DFT results

Mn at the Σ9 (221)[1-10] symmetric tilt grain boundary in fcc Cu, one solute atom per 0.77 nm² / DFT-r2SCAN (remark: not checked against measurements) / free-surface segregation energy from a substitutional site in bulk Cu (negative if bound) (solute left where the cleavage finds it): -0.10 eV